With DFT-r2SCAN, we obtain for the Sc-Mg-Zn compound ScMgZn2 (Fm-3m) an unscreened plasma frequency of 5.7 eV, an rms electron speed at EF of 0.82 ×10⁶ m/s, a Fermi-level density of states g(EF) summed over spin of 0.32 per eV per atom, an electron–phonon mass-enhancement parameter λ of 0.26, a transport electron-phonon coupling constant of 0.27 and a phonon energy at 50% of the integrated transport EPC strength λtr of 15 meV. Calculations on Ce2Ti2O5S2 (I4/mmm) with DFT-r2SCAN yield a magnetic moment of 0.17 μB/atom.